r2SCAN+rVV10 predicts that YCCl [C2/m] has a surface energy of the lowest termination of the easiest face of 0.11 J/m² and a work function of the lowest termination of the easiest face of 4.54 eV.
PBEsol predicts that MgB7 [Imma] has a net magnetic moment of 0.0 μB per atom.
r2SCAN predicts that Ta₂Ni₃Rh₃ [Pmmm, orthorhombic] has a net magnetic moment of 0.0 μB per atom.
r2SCAN gives LiMg₃Rh₂ [Fd-3m, cubic] a net magnetic moment of 0.0 μB per atom.
r2SCANh predicts that SnGe₇Si₁₆S₄₈ [C2, monoclinic] has a calculated band gap of 2.7 eV.
HSE06 gives ZnSn(BO3)2 [R-3] a calculated least direct gap of 5.63 eV and a calculated band gap with spin-orbit coupling of 5.22 eV.
the study of a defect in DD-RSH-CAM (with r2SCAN+rVV10's lattice and size correction) gives S in an interstitial position in Cd₄Te₆O₁₃Cl₆ [P-1, triclinic] a defect's donor level by DD-RSH-CAM, below the conduction-band bottom of 3.17 eV, a defect's acceptor level by DD-RSH-CAM, above the valence-band top of 3.68 eV and a defect's deepest level by DD-RSH-CAM, from the nearer band edge of 2.65 eV.
r2SCAN gives Nb15VN20 [Cm] a calculated band gap of 0.0 eV.
RPBE predicts that the (001) surface of LiScSb [P4/nmm] (slab: large) has an adsorption energy of O by RPBE of -2.095 eV.
HSE06 with spin-orbit coupling predicts that CaSb2Te4 [R-3m] has a calculated band gap of 0.5 eV.
r2SCAN predicts that ZrNiGe₂ [Pbam, orthorhombic] has a net magnetic moment of 0.0 μB per atom.
r2SCAN+rVV10 gives Ni2SbSe2 [P63/mmc] a density of 7.31 g/cm³, an energy above competing phases of 29 meV/atom, a cohesive energy of 3.92 eV/atom and a states at Fermi level of 0.40 per eV per atom.
r2SCAN+rVV10 gives stannite-type Cu₂CdSnSe₄ a density of 5.79 g/cm³, an energy above competing phases of 9 meV/atom, a cohesive energy of 3.42 eV/atom and a states at Fermi level of 0.00 per eV per atom. Experimentally, it has a density of 5.75 g/cm³ (tetragonal, experimental density).
r2SCAN+DMFT at 600 K with a fixed double counting predicts that Fe2CoSn3 [Cmmm] (double counting: fixed, kelvin: 600) has a magnetic ions' share of the states at the poorer edge of the gap by DMFT, taken as 0 if there is no gap or a wide band sets it of 0.00 %.
the study of adsorption in HSE06+D4 (starting from r2SCAN+rVV10's structures) predicts that the (001) surface of Nb4WSe10 [Cmcm] (slab: large) has an adsorption energy of CO by HSE06+D4 of -0.13 eV.
PBE0 predicts that AlTa2O6 [P42/mnm] has a formation energy of -2.9 eV per atom.